r2SCAN+rVV10 predicts that Re3MoO12 (I4mm) (at 6 GPa) has a computed bandgap energy of 0.00 eV.

HSE gives ScAlGa6O12 (P1) a computed bandgap energy of 4.25 eV.

HSE06@PBE predicts that 1T-HfSe2 (uniaxial ε_[11-20] = +1.6%, ε_⊥ = 0) has a computed bandgap energy of 1.08 eV. As measured, unstrained HfSe2 (CdI2 type, P-3m1) has a band gap of 1.13 eV (indirect, optical absorption).

HSE predicts that Si2GeSn (R3m) (+1.6% uniaxial strain along [1-100]) has a computed bandgap energy of 0.32 eV.